First-principles data

crystal; space group; theory; frequency of the lowest Γ-point optical mode (negative values denote imaginary frequencies) [cm-1]
PtCu6; R-3; MEAM (force field); 117.1